Simulation summary

Within mBEEF, WZnO2 (R-3m) is found to have a density of states N(E) averaged over approximately EF ± 0.2 eV of 0.410 states/eV per atom and a Fermi-surface average of vF of 6.002 10⁵ m/s.

Within GGA-PBEsol, Hf3Ga2 (P4/mbm) is found to have a density of states N(E) averaged over approximately EF ± 0.2 eV of 1.036 states/eV per atom.

Within OFR2, PtSn4-type IrSn4 (+2% uniaxial strain along [001]) (remark: doubtful) is found to have a density of states N(E) averaged over approximately EF ± 0.2 eV of 0.422 states/eV per atom.

Within HSE06 hybrid DFT, γ-MoNi3 is found to have a density of states N(E) averaged over approximately EF ± 0.2 eV of 0.463 states/eV per atom, a VRH shear modulus G of 102.2 GPa, a Hill Young's modulus EH of 270.5 GPa, a Voigt-Reuss-Hill Poisson ratio ν_VRH of 0.324, a vL (polycrystal) of 6.300 km/s and a transverse elastic wave velocity in the polycrystal of 3.215 km/s.

Within HSE06 hybrid DFT, MnFe3Co2Pd4 (Pmm2) is found to have a density of states N(E) averaged over approximately EF ± 0.2 eV of 0.392 states/eV per atom, a near-EF spin polarization of -48.84 % and a maximum local spin moment of 3.937 μ_B.

Cu2VAlO4 (P-3m1) was studied in GGA-PBEsol, where its density of states N(E) averaged over approximately EF ± 0.2 eV equals 0.300 states/eV per atom, its near-EF spin polarization equals 4.83 % and its maximum local spin moment equals 0.219 μ_B.

Ti3Co7 (C2/m) (at 5 GPa) was studied in r2SCAN-L, where its density of states N(E) averaged over approximately EF ± 0.2 eV equals 0.967 states/eV per atom.

Within HSE03, Ag3BiSe4 (P-43m) is found to have a density of states N(E) averaged over approximately EF ± 0.2 eV of 0.328 states/eV per atom.

Sc3CoPb3Ge2 (P-62m) was studied in r2SCAN meta-GGA, where its density of states N(E) averaged over approximately EF ± 0.2 eV equals 0.628 states/eV per atom, its near-EF spin polarization equals 1.68 % and its maximum local spin moment equals 1.380 μ_B.

Within GGA-PBEsol, CuCr2SnO6 (R3) is found to have a density of states N(E) averaged over approximately EF ± 0.2 eV of 0.512 states/eV per atom, a near-EF spin polarization of 100 % and a maximum local spin moment of 2.719 μ_B.

BaRh3Cd2 (P6/mmm) was studied in AM05, where its density of states N(E) averaged over approximately EF ± 0.2 eV equals 1.271 states/eV per atom.

Nb3Ni2 (P63/mmc) (+2.25% shear strain between [11-20] and [0001]) was studied in GGA-PBEsol, where its density of states N(E) averaged over approximately EF ± 0.2 eV equals 1.261 states/eV per atom, its strain energy Es equals 1.889 meV per atom and its σ_shear equals 1.637 GPa.

Within DFT-LDA, Nb2W3 (R-3m) is found to have a density of states N(E) averaged over approximately EF ± 0.2 eV of 0.510 states/eV per atom.

Within GGA-PBEsol, Co5Pd3 (R3m) (at 10 GPa) is found to have a density of states N(E) averaged over approximately EF ± 0.2 eV of 1.021 states/eV per atom, a near-EF spin polarization of -66.11 % and a maximum local spin moment of 1.924 μ_B.

Within WC, Cd6Si2NF (Fm-3m) is found to have a density of states N(E) averaged over approximately EF ± 0.2 eV of 0.373 states/eV per atom.

Within PBEsol+SOC, Cs2RuCl2Br4 (I4/mmm) is found to have a density of states N(E) averaged over approximately EF ± 0.2 eV of 0.688 states/eV per atom, a maximum local spin moment of 1.383 μ_B and a max. abs. orbital moment on a single atom of 0.227 μ_B.

Within GGA-PBEsol, CrPt5P (P4/mmm) is found to have a density of states N(E) averaged over approximately EF ± 0.2 eV of 0.807 states/eV per atom, a near-EF spin polarization of 81.73 %, a maximum local spin moment of 2.966 μ_B and an orbital part of the moment on the most strongly magnetic element of 0.134 μ_B.

NbPt (Pm-3m) was studied in GGA-PBEsol, where its density of states N(E) averaged over approximately EF ± 0.2 eV equals 1.476 states/eV per atom and its Fermi-surface average of vF equals 4.578 10⁵ m/s.

Within rev-vdW-DF2, YPd5Al4 (P4/mmm) (+1.5% uniaxial strain along [100]) (remark: doubtful) is found to have a density of states N(E) averaged over approximately EF ± 0.2 eV of 0.402 states/eV per atom.

Within r2SCAN-L, Al2TaC2 (Immm) (at 3 GPa) is found to have a density of states N(E) averaged over approximately EF ± 0.2 eV of 0.378 states/eV per atom.

Within optB88-vdW, TiIr2 (Fd-3m) is found to have a density of states N(E) averaged over approximately EF ± 0.2 eV of 1.323 states/eV per atom and a total energy with respect to the Cmmm structure of 432.6 meV per atom.

Within GGA-PBEsol, Mn3Ir (P63/mmc) (at 2 GPa) is found to have a density of states N(E) averaged over approximately EF ± 0.2 eV of 1.055 states/eV per atom, a VRH shear modulus G of 187.8 GPa, a Hill Young's modulus EH of 475.5 GPa, an elastic stiffness c11 of 572.4 GPa, an elastic stiffness c12 of 228.1 GPa and an elastic stiffness c13 of 198.6 GPa.

Ti4AgAl5 (P4/mmm) (+2.4% uniaxial strain along [001]) was studied in r2SCAN meta-GGA, where its density of states N(E) averaged over approximately EF ± 0.2 eV equals 0.652 states/eV per atom, its strain energy Es equals 3.131 meV per atom and its σ_uniaxial (tensile > 0) equals 2.558 GPa.

InZr3Bi5 (P6/mmm) was studied in HSE06 hybrid DFT (remark: doubtful), where its density of states N(E) averaged over approximately EF ± 0.2 eV equals 0.454 states/eV per atom.